Computed values

crystal & system & functional & remark & isotropic ¹¹⁹Sn hyperfine coupling constant A$_{iso}$ [MHz] & A$_{dip}$(¹¹⁹Sn) (A∥ = A$_{iso}$ + 2A_dip) [MHz] \\
\hline
rutile SnO$_2$ & Zn incorporated on the Sn sublattice (Zn$_{Sn}$), charge -1, spin 1/2, about Cs symmetry, nucleus: Sn with 6 O at 2.06 to 2.07 Å, 4.8 Å from the atom with the most spin, mean of 2 alike & HSE06 & the isotropic part lacks core polarization & 12.4 & -0.77 \\